Calculated properties

Within HSE06 on r2SCAN geometries, an O atom (bonded to 2 Ga and 1 Zn at 1.84 to 1.96 Å) in a-In–Ga–Zn–O with cation ratio In:Ga:Zn = 1:3:6 (defect-free, melt-quenched sample 6) (remark: such values missed their lab check; a learned potential made the glass) is found to have a quadrupole coupling C_Q of ¹⁷O of 5.56 MHz.
A Sb dopant on a Zn site in ZnInGaO4 (IGZO) [R3m] (ordered supercell, q = +2, 1 unpaired e⁻, free carriers excluded as phonon scatterers, averaged over all directions) was studied in r2SCAN + T-matrix and Boltzmann transport (remark: this method missed its lab check on dopants that give free carriers; the defect's scattering is probably a little low; leaves out scattering by the defect's spin or reorientation; the real, disordered material conducts heat much less well), where its lattice thermal conductivity at 300 K (1e17 defects/cm³) equals 23.9 W/(m K), its lattice thermal conductivity at 300 K (1e18 defects/cm³) equals 23.3 W/(m K), its lattice thermal conductivity at 300 K (1e19 defects/cm³) equals 20.0 W/(m K), its lattice thermal conductivity at 300 K (1e20 defects/cm³) equals 12.5 W/(m K) and its lattice thermal conductivity at 300 K (1e21 defects/cm³) equals 4.98 W/(m K).
Within harmonic transition-state theory on RPBE//rev-vdW-DF2, O3* dissociation into O2* + O* on the Ir(111) surface at an acac coverage of 1.9 nm⁻² (1.61 nm² cell, acac: acetylacetonate) (remark: an adsorbed state may be short-lived; it may split as it lands; no saddle was found on the path) is found to have a log10 of the forward rate constant in s⁻¹ (200 °C) of 13.0, a log10 of the forward rate constant in s⁻¹ (300 °C) of 13.0 and a log10 of the forward rate constant in s⁻¹ (400 °C) of 13.1.
Within GGA-PBEsol, Ga-doped layered hexagonal ZnO with charge-compensating cation vacancies (Ga on 12.5%, vacancies on 6.25% of cation sites), layers held flat (zero pressure, one Zn39Ga6O48 SQS) (remark: the same calculation in HSE06 missed its lab check) is found to have a theoretical band gap (counting any defect levels) of 0.97 eV.
Within r2SCAN ΔSCF on r2SCAN+rVV10 geometries, a C atom (in a molecule with no bond to the surface; bonded to 3 H and N; one of 4 alike) of intact adsorbed W(NtBu)2(NMe2)2 on hydroxylated (0001) surface of α-Al2O3 with a bridging OH density of 15.3 nm⁻² (areal coverage of 0.73 per square nanometer) (remark: not checked against measurements) is found to have a core-level C 1s binding-energy shift (relative to C bonded to 3 H and N in gaseous W(NtBu)2(NMe2)2) of -0.89 eV, an initial-state part of the C 1s shift (relative to C bonded to 3 H and N in gaseous W(NtBu)2(NMe2)2) of -0.09 eV and a final-state (screening) part of the C 1s shift (relative to C bonded to 3 H and N in gaseous W(NtBu)2(NMe2)2) of -0.80 eV.
A Ga atom (neighbours O at 1.80, 1.84, 1.88 and 1.90 Å; nearest metal Ga at 2.87 Å; 1.88 Å from the defect) at an O vacancy (charge +2; the missing O was bonded to 2 Ga and 1 Zn; nearest metals Ga at 1.9 Å, Zn at 2.1 Å, Ga at 2.6 Å, Ga at 3.4 Å and Ga at 3.4 Å) in a-In–Ga–Zn–O with cation ratio In:Ga:Zn = 1:4:1 was studied in r²SCAN (remark: not checked against measurements; a learned potential made the glass; includes a lasting rearrangement of the glass; without the cell's charged background, about 0.2 eV higher per unit of positive charge; with the core hole its sign may differ), where its initial-state Ga 1s binding-energy shift (relative to its element's mean in the defect-free film) equals 0.33 eV and its initial-state Ga 1s binding-energy shift (relative to the same atom without the defect) equals 0.49 eV.
Sr/Hf co-doped zinc-blende AlN (16.7% Sr and 16.7% Hf, as fractions of cation sites) (zero pressure, one Al32Sr8Hf8N48 SQS) was studied in r2SCAN+rVV10, where its volume per cation site equals 24.98 Å³.
a free-standing (001) film of 6 cation layers cut from monoclinic (P21/c) HfO2 (2×1 cell, bare, doped with 1 Mg for Hf and 1 O vacancy per 53 Å² cell, dopants in the outermost cation layer) was studied in LDA on r2SCAN+rVV10 geometries (remark: the same calculation in r2SCAN+rVV10 missed its lab check), where its segregation energy from the film's middle (negative if favorable) equals -2.473 eV per Mg.
Within DD-RSH-CAM, interstitial Cl in GeAsSe [Pnna] (remark: this charge state isn't settled) is found to have a distance from the Cl atom to its nearest neighbour, Ge (charge -3) of 2.77 Å.
A Si atom (bonded to 2 H and 2 I, and to Al of the surface) of intact adsorbed SiH2I2 on pristine aluminum (111) substrate (areal coverage of 0.91 per square nanometer) was studied in RPBE ΔSCF on r2SCAN+rVV10 geometries (remark: its lab check passed, but had no case like this), where its core-level Si 2p3/2 binding energy (from the Fermi level, calibrated to one measured line) equals 99.99 eV.
Within r²SCAN, a Zn atom (bonded to 5 O; 3.99 Å from the defect) at an O vacancy holding one H (charge +1; as H on metal; the missing O was bonded to 2 In and 2 Zn; nearest metals Zn at 1.8 Å, In at 2.2 Å, In at 2.2 Å, Zn at 2.9 Å and Zn at 3.5 Å) in a-In–Ga–Zn–O with cation ratio In:Ga:Zn = 5:1:3 (remark: not checked against measurements; a learned potential made the glass; without the cell's charged background, about 0.2 eV higher per unit of positive charge; with the core hole its sign may differ) is found to have an initial-state Zn 1s binding-energy shift (relative to its element's mean in the defect-free film) of -0.21 eV and an initial-state Zn 1s binding-energy shift (relative to the same atom without the defect) of 0.06 eV.
Ni(CH2CHCH2)2 on the Ni/Si-terminated NiSi(010) surface (b < a < c setting) was studied in optB88-vdW//rev-vdW-DF2 (remark: the same calculation in rev-vdW-DF2 missed its lab check on binding energies; some starts fell apart, so it may be short-lived), where its harmonic free energy of adsorption at 10 Pa (200 °C) equals -1.89 eV, its harmonic free energy of adsorption at 10 Pa (300 °C) equals -1.58 eV and its harmonic free energy of adsorption at 10 Pa (400 °C) equals -1.28 eV.
Within PBEsol + Kubo-Greenwood, randomly distributed Ag_Cu substitutional defects in Cu (copper) [Fm-3m] (c = 12.0/100 per lattice site, no phonons, direction-averaged) is found to have a residual resistivity of 0.93 μΩ cm and a residual resistivity per defect concentration of 0.077 μΩ cm per % of sites.
the protonolysis reaction Si(OCH3)4(g) + HCOOH(g) → Si(OCH3)3(OCHO)(g) + CH3OH(g) was studied in ωB97X-D3(BJ), where its Si-O distance (reacting bond in the first reactant) equals 1.63 Å, its Si-O Mayer bond order (reacting bond in the first reactant) equals 1.21, its Hirshfeld charge on the Si in the first reactant equals 0.55 e, its H-O distance (reacting bond in the second reactant) equals 0.97 Å and its H-O Mayer bond order (reacting bond in the second reactant) equals 0.95.
A Ga atom (bonded to 4 O; 2.56 Å from the defect) at interstitial H (charge -1; as a hydroxyl; nearest metals Zn at 2.5 Å, Ga at 2.5 Å, Ga at 2.6 Å, Ga at 2.6 Å and Ga at 2.8 Å) in amorphous ternary oxide containing gallium and zinc in a mole ratio of 5 to 1 was studied in HSE06 on r2SCAN geometries (remark: such values missed their lab check; a learned potential made the glass; metals trap two of the electrons; the sign means little, as η is near 1), where its quadrupole coupling C_Q of ⁷¹Ga equals 18.5 MHz.
F on O's site next to Ga on Zr's site in monoclinic ZrO2 [P21/c] (charge 0, on the O site with 3 Zr at 2.05 to 2.16 Å) was studied in r²SCAN, where its Bader charge of O (one atom 3.3 Å from the defect's centre, the lower in value of 2 sorts there) equals -1.36 e, its Bader charge of O (one atom 3.3 Å from the defect's centre, the higher in value of 2 sorts there) equals -1.30 e, its Bader charge of O (one atom 3.6 Å from the defect's centre) equals -1.36 e, its Bader charge of O (mean over 2 atoms 3.7 Å from the defect's centre, the lower in value of 2 sorts there) equals -1.33 e, its Bader charge of O (one atom 3.7 Å from the defect's centre, the higher in value of 2 sorts there) equals -1.30 e and its Bader charge of Zr (one atom 3.8 Å from the defect's centre) equals 2.67 e.
Within BEEF-vdW on rescaled rev-vdW-DF2 geometries, one tungsten atom incorporated on the silicon sublattice of TiSi at 3.4 Å below the Si/Ti-terminated (210) face (b < c < a setting) (remark: the same calculation in rev-vdW-DF2 missed its lab check on pure metals) is found to have a substitution energy (W taken from solid W, Si returned to solid Si) of 3.19 eV and a segregation energy (from the like site 5.0 Å deep, negative if this site is favored) of -0.06 eV.
An O atom (bonded to 2 In and 2 Zn; 2.80 Å from the defect) at an O vacancy with one H 3.5 Å away (charge -1; as H on metal; the missing O was bonded to 1 In and 3 Zn; the metals nearest to the vacant site are Zn at 1.5 Å, Zn at 2.0 Å, Zn at 2.1 Å, In at 2.1 Å and In at 3.5 Å) in amorphous In-Zn oxide (In:Zn = 1:3) was studied in r²SCAN (remark: not checked against measurements; a learned potential made the glass; it may ionize in a larger cell; metals trap two of the electrons, and in HSE06 such forms are almost never as stable as charge +1; without the cell's charged background, about 0.2 eV higher per unit of positive charge; with the core hole its sign may differ), where its initial-state O 1s binding-energy shift (relative to its element's mean in the defect-free film) equals -0.37 eV and its initial-state O 1s binding-energy shift (relative to the same atom without the defect) equals 0.24 eV.
Within PBEsol on r2SCAN+rVV10 geometries, (Al, Nb) co-doped Ruddlesden-Popper Sr5Ti4O13 (1 Al and 1 Nb on Ti sites per 2 formula units) (most stable ordering found, fully relaxed to zero stress, space group C2, a ≤ b in the undistorted Ruddlesden-Popper cell) (remark: this method missed its lab check) is found to have an optical permittivity along a of 5.50, an optical permittivity along b of 5.50 and an optical permittivity along c of 5.27.
Within HSE, a Mn dopant on a Ti site in antiferrodistortive strontium titanium trioxide (charge -1, spin 2, about C1 symmetry, nucleus: O with 1 Ti at 1.88 Å, 1 Mn at 1.98 Å and 4 Sr at 2.67 to 2.83 Å, 1.98 Å from the atom with the most spin) (remark: some of the distortion may be the host's own) is found to have a net p spin on the atom (in its PAW sphere) of 0.001 electrons.
interstitial H in amorphous Al-Sn-Zn oxide (Al:Sn:Zn = 1:2:4) was studied in r²SCAN (remark: a learned potential made the glass; not checked against measurements; in r2SCAN it would probably ionise first at some sites), where its standard deviation over sites of the lowest single-hop barrier (charge -1, H moves among the metals) equals 0.37 eV.
An O atom (neighbours Zn at 1.87 Å (which has 4 O), Zn at 2.05 Å (4 O), In at 2.12 Å (6 O), In at 2.13 Å (6 O); 3.88 Å from the defect) at an O vacancy holding one H (charge +1; as H on metal; the missing O was bonded to 5 Zn; nearest metals Zn at 1.9 Å, Zn at 2.0 Å, Zn at 2.1 Å, Zn at 2.4 Å and Zn at 2.5 Å) in amorphous ternary oxide containing indium and zinc in a mole ratio of 1 to 2 was studied in LAK on r2SCAN geometries (remark: such values missed their lab check; a learned potential made the glass), where its quadrupole coupling C_Q of ¹⁷O equals -1.18 MHz and its field-gradient asymmetry η equals 0.45.
Within r²SCAN, a Ga atom (bonded to 4 O; to 6 O without the defect; 2.49 Å from the defect) at an O vacancy (charge +2; the missing O was bonded to 1 In, 2 Ga and 1 Zn; nearest metals Zn at 2.4 Å, Ga at 2.5 Å, In at 2.8 Å, Ga at 2.9 Å and Ga at 3.5 Å) in a-In–Ga–Zn–O with cation ratio In:Ga:Zn = 3:2:1 (remark: such values missed their lab check; a learned potential made the glass) is found to have a quadrupole coupling C_Q of ⁷¹Ga of -13.5 MHz and a field-gradient asymmetry η of 0.65.
Within r2SCAN+rVV10, F on As's site in Al4Sb3As [P-43m] (an ordered alloy) (remark: may be far off, from a poor partition) is found to have a Bader charge of the F atom (defect charge +2) of -0.98 e, a Bader charge of the F atom (defect charge 0) of -1.01 e and a Bader charge of the F atom (defect charge -2) of -1.01 e.
Within GGA-PBEsol, the band of the in-plane vibration of H bonded to three Mo (the highest in wavenumber of 3 such; one mode per cell) at the reacting site before the step SiH2* → SiH* + H* (earlier: SiH4 dissociates at its bond to H, then the fragment gives H to the face) on pristine Mo(110) slab (A_cell = 1.1 nm²) (remark: not checked against measurements) is found to have an infrared intensity (per cell, field normal to the surface) of 0.1 km/mol.
polar orthorhombic (Pca21) Hf0.75Zr0.25O2 with Si on 3.12% of the cation sites (stress-free, one quasi-random Hf23Zr8SiO64 cell, single domain, axis 1 the long one and 3 along the polarization as counted from fluorite) was studied in GGA-PBEsol (remark: not checked against measurements), where its elastic constant C44 equals 82 GPa, its elastic constant C55 equals 74 GPa and its elastic constant C66 equals 114 GPa.
An O atom (bonded to 3 Ga; 3.09 Å from the defect) at interstitial H (charge -1; as a hydroxyl; nearest metals Ga at 2.4 Å, Ga at 2.4 Å, Ga at 2.5 Å, Ga at 3.0 Å and Ga at 3.2 Å) in Ga2O3 (amorphous) was studied in LAK on r2SCAN geometries (remark: such values missed their lab check; a learned potential made the glass; metals trap two of the electrons), where its quadrupole coupling C_Q of ¹⁷O equals 3.70 MHz.
The Mn interstitial in RhSi (rhodium monosilicide) [Pnma] was studied in RPBE on r2SCAN geometries (remark: not checked against measurements), where its solution energy (against bulk Mn) equals 2.48 eV.
Within transition-state theory on r2SCAN+rVV10, the reaction Hf-N + H2 → Hf-H + H-N of one molecule with one Hf-N bond in amorphous phase of Hf2Si2O5N2 (at one 2.01 Å Hf–N bond selected for a low transition-state energy, attacked Hf coordinated by 3 O and 2 N, leaving N by 4 Hf at 96°, 103° and 151° to that bond) (remark: not checked against measurements; a learned potential made the glass; the search is unsure in glasses with a metal; the attacked bond doesn't fully break; no tunnelling or back reaction) is found to have a log10 of the rate constant in s⁻¹ (once the molecule is beside the bond, 400 °C) of 9.6, a log10 of the rate per bond in s⁻¹ (in equilibrium with the gas at 1 bar, 400 °C) of 2.5, a log10 of the rate constant in s⁻¹ (once the molecule is beside the bond, 900 °C) of 10.7 and a log10 of the rate per bond in s⁻¹ (in equilibrium with the gas at 1 bar, 900 °C) of 4.2.
An O atom (bonded to 3 Zn at 1.97 to 2.10 Å and 1 In at 2.10 Å; 2.9 Å from the defect's centre; 2.9 Å into the amorphous InGaZn4O7 from the interface) at an O vacancy with added N (charge -1; 2.1 Å into the amorphous InGaZn4O7 from the interface) in a stack of amorphous Al2O3 on an amorphous InGaZn4O7 substrate was studied in PBEsol ΔSCF on HSE06 geometries (remark: atoms' shifts narrowly missed their lab check; one small model of the interface), where its core-level O 1s binding-energy shift (relative to the mean line inside the amorphous InGaZn4O7 without the defect) equals -0.93 eV, its initial-state part of the O 1s shift (relative to the mean line inside the amorphous InGaZn4O7 without the defect) equals -0.98 eV and its final-state (screening) part of the O 1s shift (relative to the mean line inside the amorphous InGaZn4O7 without the defect) equals 0.05 eV.
The reaction H(g) → H(surface) on Ge(111), with one H on each top Ge atom, after adsorbing 4.8 H per nm² (1.25 nm² cell) was studied in rev-vdW-DF2//r2SCAN+rVV10 (remark: r2SCAN+rVV10 missed its lab check on metals; a rebuilt layer, which a real surface needn't reach), where its mean reaction energy (from zero up to this coverage) equals -2.18 eV.
A Ti dopant on a Zn site in MgZnSe2 [P-4m2] (alloy with ordered site occupancies) was studied in G0W0@r2SCAN + r2SCAN+rVV10 relaxation energies (remark: less sure for a partly filled d or f shell; the host's gap may be too narrow; not converged with the cell's size; not checked against measurements), where its transition level above valence band (+2/+1) equals 1.18 eV.